Simulation summary

WAs2 [C2/m], point defect Mn_W, 1 out of 12 by PBEsol+DMFT → maximum long-time d-shell magnetic moment in the paramagnetic phase 2.604 μ_B, largest instantaneous d-shell magnetic moment 3.025 μ_B
CaNbGe [I4/mmm] by PBEsol+DMFT → maximum long-time d-shell magnetic moment in the paramagnetic phase 0.157 μ_B, largest instantaneous d-shell magnetic moment 1.746 μ_B, m*/m_band 1.090
LiLa2FeO6 [R-3], point defect Pb_Fe, 1 out of 4 by PBEsol+DMFT (remark: not the ground state) → maximum long-time d-shell magnetic moment in the paramagnetic phase 2.808 μ_B, largest instantaneous d-shell magnetic moment 3.086 μ_B
FeCo2Ni4 [R3m] by PBEsol+DMFT → maximum long-time d-shell magnetic moment in the paramagnetic phase 1.943 μ_B, largest instantaneous d-shell magnetic moment 2.447 μ_B
Hf2Co2In, (100) film, thickness ≈ 7 Å, indices referred to the ordered cell by PBEsol+DMFT → maximum long-time d-shell magnetic moment in the paramagnetic phase 0.221 μ_B, largest instantaneous d-shell magnetic moment 1.436 μ_B, m*/m_band 1.197
Ru3Ir2Co [P-3m1] by PBEsol+DMFT → maximum long-time d-shell magnetic moment in the paramagnetic phase 0.623 μ_B, largest instantaneous d-shell magnetic moment 1.623 μ_B, m*/m_band 1.439
VN [I4_1md] by PBEsol+DMFT → maximum long-time d-shell magnetic moment in the paramagnetic phase 0.000 μ_B, largest instantaneous d-shell magnetic moment 1.668 μ_B
MnAu3, (0001) film, ~9 Å thick, outermost Au replaced by Pt by PBEsol+DMFT → maximum long-time d-shell magnetic moment in the paramagnetic phase 4.204 μ_B, largest instantaneous d-shell magnetic moment 4.270 μ_B
rock-salt TiN [Fm-3m] by PBEsol+DMFT → maximum long-time d-shell magnetic moment in the paramagnetic phase 0.092 μ_B, largest instantaneous d-shell magnetic moment 1.427 μ_B, m*/m_band 1.185
Ba3MgFe2O9 [P-3m1], neutral point defect Vac_Fe, 30-site supercell by PBEsol+DMFT → maximum long-time d-shell magnetic moment in the paramagnetic phase 2.887 μ_B, largest instantaneous d-shell magnetic moment 3.147 μ_B
NiCo3Al2 [P4/mmm] by PBEsol+DMFT → maximum long-time d-shell magnetic moment in the paramagnetic phase 0.501 μ_B, largest instantaneous d-shell magnetic moment 1.459 μ_B, m*/m_band 1.971
ScMnF5 [C2/c] by PBEsol+DMFT → maximum long-time d-shell magnetic moment in the paramagnetic phase 4.917 μ_B, largest instantaneous d-shell magnetic moment 4.926 μ_B
W2Cr2CN3 [P-6m2], neutral C interstitial, 32-atom cell by PBEsol+DMFT → maximum long-time d-shell magnetic moment in the paramagnetic phase 0.429 μ_B, largest instantaneous d-shell magnetic moment 1.996 μ_B
MnNiSn (11-20) surface [P6_3/mmc], t_film = 4.3 Å by PBEsol+DMFT → maximum long-time d-shell magnetic moment in the paramagnetic phase 3.720 μ_B, largest instantaneous d-shell magnetic moment 3.829 μ_B
TiNi4P2 [P4_2/mnm], point defect As_P, 1 out of 8 by PBEsol+DMFT → maximum long-time d-shell magnetic moment in the paramagnetic phase 0.242 μ_B, largest instantaneous d-shell magnetic moment 1.637 μ_B
Co3Te4 [R-3m] by PBEsol+DMFT → maximum long-time d-shell magnetic moment in the paramagnetic phase 0.451 μ_B, largest instantaneous d-shell magnetic moment 1.481 μ_B